Calculated properties

Q: What does DFT (r2SCAN) give for the (001) facet of barium phosphide Ba5P4 (#64) (film 4.2 angstroms in thickness)?
A: The E_surf is 0.51 J/m2.